Computed values

Formula; System; Functional; Remark; Result
CH3CH(CH2)OH* → CH3C(CH2)OH* + H* on Ni(111); -; rev-vdW-DF2; this method missed its lab check; barrier height from the adsorbed reactant to the transition state 0.32 eV
H–Si bond cleavage in adsorbed SiH on Mo(321), leaving H* and Si*; -; RPBE//rev-vdW-DF2; not checked against measurements; energy of reaction with all species adsorbed separately -0.71 eV
rock-salt ZnO doped with 4.17 at.% Be (cation basis); stress-free, one quasi-random Zn46Be2O48 cell; r²SCAN+rVV10; not checked against measurements; lattice constant a 4.249 angstrom
amorphous phase of In-Ga-Zn-O with 5:1:3 cation stoichiometry; "O atom (bonded to 3 In and 1 Zn; 3.48 Å from the defect) at an O vacancy (charge 0; the missing O was bonded to 2 In and 1 Zn; nearest metals In at 1.4 Å, In at 2.1 Å, Zn at 2.2 Å, In at 3.2 Å and Zn at 3.3 Å)"; LAK on r²SCAN geometries; "such values missed their lab check; a learned potential made the glass"; NQCC C_Q for ¹⁷O -0.95 MHz
amorphous InGaZnO4 (a-InGaZnO4); O atom (bonded to 1 In and 2 Ga at 1.81 to 2.06 Å), defect-free, quenched sample 4; r²SCAN with semicore states; "such values missed their lab check; a learned potential made the glass"; NQCC C_Q for ¹⁷O 5.24 MHz
amorphous phase of In-Ga-Zn-O with 1:3:2 cation stoichiometry; "O vacancy (charge +1; the missing O was bonded to 2 Ga and 2 Zn; nearest metals Zn at 1.4 Å, Ga at 1.8 Å, Zn at 2.3 Å, Ga at 2.3 Å and Ga at 3.4 Å)"; HSE06 on r²SCAN geometries; "not checked against measurements; a learned potential made the glass; this form is never the stable one in HSE06"; "RMS field spread σ_B of the whole In, Ga and H EPR hyperfine pattern about its center of gravity 94.2 mT; residual In, Ga and H hyperfine-induced ESR width without the dominant nucleus (SD of the full spectrum about its centre) 4.6 mT; effective fraction of the ~170-atom cell over which the spin is delocalised (participation ratio) 0.035"
α-quartz SiO2(10-10) with 7.6 vicinal silanols per nm²; etch step (*O)3Si(OH) + HF(g) → (*O)3SiF + H2O(g) (HF replacing OH), 1.31 nm² cell; r²SCAN+rVV10; -; "E_HOMO (slab, before reaction, vs. vacuum) -8.50 eV; lowest unoccupied level of the slab relative to the vacuum level before reaction -2.06 eV; highest occupied energy level of the slab relative to vacuum after the reaction step and removal of any gaseous product -8.35 eV; E_LUMO of the reacted slab (E_vac = 0, any gas product removed) -2.05 eV"
transition-state structure for N diffusing into the Rh(111) slab; the most weakly bound atom of an adsorbed layer of 5.3 N atoms/nm² (3 per cell), with the others left on the surface, between its most stable site up to 2.15 Å deep and that 2.15 to 4.3 Å deep; rev-vdW-DF2; -; "largest atomic displacement in the host lattice caused by all the cell's nitrogen atoms together 0.26 angstrom; E_strain of the host lattice (whole cell, due to all N atoms) 1.88 eV"